formula & symmetry & system & theory & remark & result \\
\hline
CuSe$_{2}$F & C222$_{1}$ & - & SevenNet-0 (machine-learned potential) & doubtful: it relaxed to a cell whose proportions differ from the given one's by over 8% & lowest zone-centre optic mode frequency (negative when imaginary) -49.06 1/cm \\
Sr$_{4}$CoAg$_{3}$ & R-3m & - & PET-OMat-S (machine-learned potential) & not the ground state & lowest zone-centre optic mode frequency (negative when imaginary) 46.20 1/cm \\
La2Pt3ZnSb4 & P-4m2 & - & MACE-MPA-0 (machine-learned potential) & - & lowest zone-centre optic mode frequency (negative when imaginary) -58.25 1/cm \\
C$_{6}$H$_{2}$Cl$_{2}$N$_{2}$O & P2$_{1}$2$_{1}$2$_{1}$ & - & rVV10 & - & lowest zone-centre optic mode frequency (negative when imaginary) 19.09 1/cm \\
WCrSi$_{3}$C$_{5}$ & P3m1 & - & PET-OMat-S (machine-learned potential) & - & lowest zone-centre optic mode frequency (negative when imaginary) 74.70 1/cm \\
Cu$_{2}$AgSb & P4/mmm & - & DFT-HSE06 & - & lowest zone-centre optic mode frequency (negative when imaginary) 66.94 1/cm \\
D022 TiAl3 & I4/mmm & - & PET-OMat-S (machine-learned potential) & - & lowest zone-centre optic mode frequency (negative when imaginary) 200.1 1/cm \\
Cd$_{3}$Be$_{2}$Se$_{4}$Te & R3m & - & DFT-PBEsol & - & lowest zone-centre optic mode frequency (negative when imaginary) 24.03 1/cm \\
Ga3AlNP3 & Amm2 & - & SevenNet-0 (machine-learned potential) & - & lowest zone-centre optic mode frequency (negative when imaginary) 76.44 1/cm \\
CoNiMn2 & P-6m2 & - & DFT-HSE06 & doubtful: the run may have ended in a false, metastable or unconverged electronic or spin state & lowest zone-centre optic mode frequency (negative when imaginary) 66.32 1/cm \\
UFe2P2 & P4/nmm & - & MACE-MPA-0 (machine-learned potential) & - & lowest zone-centre optic mode frequency (negative when imaginary) 62.00 1/cm \\
WCoNi$_{6}$ & Fmmm & - & PET-OMat-S (machine-learned potential) & - & lowest zone-centre optic mode frequency (negative when imaginary) 110.5 1/cm \\
In$_{5}$AlN$_{3}$Sb$_{3}$ & Amm2 & - & DFT-PBEsol & - & lowest zone-centre optic mode frequency (negative when imaginary) -205.9 1/cm \\
vacancy-ordered double perovskite Cs2HfBr6 & Fm-3m & on the lattice of Cs2PoBr6 & DFT-r2SCAN & - & lowest zone-centre optic mode frequency (negative when imaginary) 25.48 1/cm; average high-frequency dielectric constant 3.001; directionally averaged long-wavelength refractive index 1.732; Δn (n$_{e}$ − n$_{o}$) 0.000 \\
Cu$_{7}$AgIn & Imm2 & - & MACE-MPA-0 (machine-learned potential) & - & lowest zone-centre optic mode frequency (negative when imaginary) 76.84 1/cm \\
C2H9N11O8 & C2/c & - & PET-OMAD-S+D3(BJ) (machine-learned potential) & - & lowest zone-centre optic mode frequency (negative when imaginary) -55.22 1/cm \\